Calculated properties

r2SCAN+rVV10 run on hydroxylated α-quartz SiO₂(10-10) with 7.6 vicinal silanols nm⁻², etch step (*O)SiF3 + HF(g) + H2O(g) → *OH + H2O(g) + SiF4(g) (HF breaking the last Si-O back bond, with H2O as the proton's relay; once the site has reacted with 2 HF), computational cell spanning 1.31 nm² in the surface plane finished: highest occupied level of the slab relative to the vacuum level before reaction = -8.33 eV, vacuum-referenced lowest unoccupied eigenvalue of the slab prior to the step = -2.16 eV, vacuum-aligned highest occupied level of the product slab, free of gaseous products = -8.55 eV, bottom of the slab's unoccupied states relative to vacuum at the end of the step, with any evolved gas removed = -2.23 eV
r2SCAN+rVV10 run on amorphous Si₃N₄ substrate covered with NH₂ at 4.3 per nm² and NH at 4.3 per nm², etch step (*N)2(*NH)Si(OH) + H2O(g) + H2O(g) → (*N)(*NH)Si(OH)2 + *NH + H2O(g) (H2O breaking the Si-N back bond (to *N), with a second H2O as the proton's relay), reacting Si: initial d(Si-O) = 1.64 Å, d(Si-N) = 1.71, 1.79, 1.86 Å, 1.86 Å bond broken, 1.16 nm² supercell (remark: one patch of a glass that a learned potential made; one site of one small amorphous model; the surface is metastable, as it has a lower form) finished: highest occupied level of the slab relative to the vacuum level before reaction = -4.71 eV, vacuum-referenced lowest unoccupied eigenvalue of the slab prior to the step = -0.88 eV
r2SCAN+rVV10 run on Si(100)-(2×1), with one H on each dimer atom, etch step H2O2(g) → H2O (near the surface, with no covalent bond to it) + O (on the site's neighbour Si and the site's own Si), with the surface's Si-Si (the named bond) parted (the first reaction of H2O2 near the Si-Si back bond of (*Si)2(*SiH)Si(OH)), 1.18 nm² cell (remark: its k-points omit Γ, so the gap may be too wide) finished: highest occupied level of the slab relative to the vacuum level before reaction = -5.13 eV, vacuum-referenced lowest unoccupied eigenvalue of the slab prior to the step = -3.48 eV
r2SCAN+rVV10 run on α-Al₂O₃(0001) hydroxylated to 15.3 bridging OH/nm², reaction O-H* + Ta(OEt)5 → O-Ta(OEt)4* + EtOH (first ligand exchange), calculated in a cell of 1.37 square nanometers finished: highest occupied level of the slab relative to the vacuum level before the reaction = -5.57 eV, lowest unoccupied eigenvalue of the slab prior to the step (E_vac = 0) = -0.60 eV, vacuum-aligned highest occupied eigenvalue of the slab in the final state without any gas-phase product = -5.02 eV, position of the reacted slab's lowest empty electronic state relative to E_vac after release of any product gas = -0.84 eV
r2SCAN+rVV10 run on Ge(100)-(2×1), with one Br on each dimer atom, etch step (*Ge)GeBr3 + HBr(g) → *GeH + GeBr4(g) (HBr breaking the last Ge-Ge back bond; once the site has reacted with 2 Br2), 1.28 nm² cell (remark: includes the strain of a crowded layer; its k-points omit Γ, so the gap may be too wide) finished: highest occupied level of the slab relative to the vacuum level before reaction = -6.27 eV, vacuum-referenced lowest unoccupied eigenvalue of the slab prior to the step = -5.18 eV